crystal  space group  case  method  remark  result
orthorhombic InAg2Au3  Pmmn, #59  (100) facet, film thickness 4.8 Å  DFT-HSE06  doubtful: it includes the strain energy of another functional's geometry  surface energy γ 0.7 J m-2
monoclinic Cr2FeSe4  C2/m, #12  (010) facet, film thickness 7.2 Å  DFT-HSE06  -  net magnetic moment μ 1.4 μB/atom
tetragonal AlCuNb  I4mm, #107  (110) facet, film thickness 12.2 Å  PET-OMat-S (machine-learned potential)  -  surface energy γ 1.8 J m-2
hexagonal Hf5Si3  P6_3/mcm, #193  Co_{Si}, substitution level 1/12  DFT-HSE06  -  density of states within about 0.4 eV of the Fermi energy 0.443 states/eV per atom
two-layer pseudowollastonite (calcium metasilicate)  C2/c, #15  B_{Si} (site 1 of 2), substitution level 1/6  SevenNet-0+D3(BJ) (machine-learned potential)  -  ΔE_sub 3.1 eV
orthorhombic HgCu2GeSe2Te2  Fmm2, #42  (110) facet, film thickness 14.9 Å  DFT-PBEsol  -  density of states within about 0.2 eV of the Fermi energy 0.247 states/eV per atom
trigonal YLi3As2  P-3m1, #164  -  DFT-r2SCAN  -  electron band mass 0.33 m₀
hexagonal PdCo2  P-62m, #189  neutral v_{Co} (next to 6 Co and 6 Pd), Pd-rich limit, 36-atom supercell  DFT-r2SCAN  -  defect formation enthalpy ΔHf 1.7 eV
tetragonal AlRh2Nb  P4/mmm, #123  neutral Rh_{Al}, calculated in a cell of 32 atoms  DFT-r2SCAN  -  density of states within about 0.4 eV of the Fermi energy 0.633 states/eV per atom
orthorhombic Pt5Mg2Sb  Pbam, #55  neutral Mg_{Sb}, calculated in a cell of 32 atoms  AM05  -  density of states within about 0.4 eV of the Fermi energy 0.280 states/eV per atom
cubic Ir2MnHf  Fm-3m, #225  (110) facet, film thickness 8.9 Å  r2SCAN+rVV10  -  net magnetic moment μ 1.1 μB/atom
hexagonal Sb2Te  P-3m1, #164  P_{Sb} (site 2 of 3), substitution level 1/24  rVV10  -  density of states within about 0.4 eV of the Fermi energy 0.175 states/eV per atom